Simulation summary

compound	symmetry	method	result
Y₂IrAgGa₄	#38	r2SCAN	resistivity times mean free path along worst axis 26.2 ×10⁻¹⁶ Ω m²
MgInAlO₄	#91	HSE06	calculated band gap 4.5 eV